Computed values

compound; case; theory; remark; log10(k_∞/cm³ molecule⁻¹ s⁻¹) at 100 °C; log10(k_∞/cm³ molecule⁻¹ s⁻¹) at 200 °C; log10(k_∞/cm³ molecule⁻¹ s⁻¹) at 300 °C; log10(k_∞/cm³ molecule⁻¹ s⁻¹) at 400 °C
gas-phase conversion of HfI4 to Hf(CH3S)I3 via protonolysis by CH3SH with release of HI; -; transition-state theory with Eckart tunneling on ωB97M-V//ωB97X-D3(BJ); this method missed its lab check on rates; -23.3; -21.3; -19.9; -18.9
gas-phase abstraction Co(acac)2 + Cl → Co(CH3C(O)CHC(CH2)O)(acac) + HCl; acac: acetylacetonate; transition-state theory with Eckart tunneling on PBE0-D3(BJ)//ωB97X-D3(BJ); not checked against measurements; -9.4; -9.4; -9.4; -9.4
the gas-phase reaction Hf(CH3O)(MeCp)2(CH3) + cyclo[OSiH2OSiH2] → Hf(OSiH2OSiH2(cyclo[C(CH3)CHCHCHCH]))(CH3O)(MeCp)(CH3); "second reactant: a molecular model of a siloxane ring of two Si; surface modeled: silica"; transition-state theory with Eckart tunneling on r2SCAN-D4//ωB97X-D3(BJ); not checked against measurements; -23.6; -21.8; -20.7; -19.8
the gas-phase protolysis YCp3 + HCl → YCp2Cl + CpH; -; transition-state theory with Eckart tunneling on PBE0-D3(BJ)//ωB97X-D3(BJ); "the same calculation in ωB97M-V missed its lab check on rates; overstated, as the saddle lies below the reactants"; -10.6; -11.0; -11.2; -11.4
gas-phase oxidative addition of H2O to Ir(Me-amd)(CO) to give IrH(Me-amd)(OH)(CO); Me-amd: N,N'-dimethylacetamidinate; transition-state theory with Eckart tunneling on ωB97M-V//ωB97X-D3(BJ); "this method missed its lab check on rates; overstated, as the saddle lies below the reactants; may be far slower at low pressure"; -10.0; -10.8; -11.3; -11.6
gas-phase conversion of SiCl2(OCH3)2 to SiCl(OCH3)3 via protonolysis by CH3OH with release of HCl; -; transition-state theory with Eckart tunneling on PBE0-D3(BJ)//ωB97X-D3(BJ); "the same calculation in ωB97M-V missed its lab check on rates; part of the path wasn't followed, so the barrier may be higher"; -23.8; -21.9; -20.6; -19.7
homogeneous gas reaction in which Pt(CH3)2(CO)2 and AlH3 swap ligands to yield PtH(CH3)(CO)2 and AlH2(CH3); -; transition-state theory with Eckart tunneling on PBE0-D3(BJ)//ωB97X-D3(BJ); "not checked against measurements; a lower saddle may exist; overstated, as the saddle lies below the reactants"; -9.7; -10.4; -10.9; -11.3
gas-phase oxidative addition MoHCp(CO)2 + CH3CH2I → MoH(C2H5)CpI(CO)2; -; transition-state theory with Eckart tunneling on ωB97M-V//ωB97X-D3(BJ); "this method missed its lab check on rates; may be far slower at low pressure; backside and radical paths weren't searched"; -21.0; -19.9; -19.1; -18.6